DFT results

Pd$_2$AuAgSn (space group P3m1, #156), with the lattice vectors of Pd$_2$AuInSn / r2SCAN meta-GGA / average DOS within approximately ±0.2 eV of the Fermi level: 0.419 states/eV per atom / ħω_p (directional average): 6.161 eV / ħω_p,ab: 6.615 eV / ħω_p,c: 5.134 eV / directionally averaged resistivity–mean free path product: 11.40 10⁻¹⁶ Ω m² / in-plane ρλ product: 10.16 10⁻¹⁶ Ω m²
ordered Hf$_{1.5}$Ti$_{0.5}$CGe (space group P3m1, #156) / HSE03 (remark: doubtful) / average DOS within approximately ±0.2 eV of the Fermi level: 0.291 states/eV per atom
TiAgCu (space group I4mm, #107), with the lattice vectors of ZrAgCu / AM05 / average DOS within approximately ±0.2 eV of the Fermi level: 0.764 states/eV per atom / Fermi velocity averaged over the Fermi surface: 2.073 10⁵ m/s / electron spin polarization in an energy window around E$_F$: 4.68 % / largest local magnetic moment (spin contribution): 0.320 Bohr magnetons
WSiC$_2$ (space group Pmn2$_1$, #31) / LAK / average DOS within approximately ±0.2 eV of the Fermi level: 0.446 states/eV per atom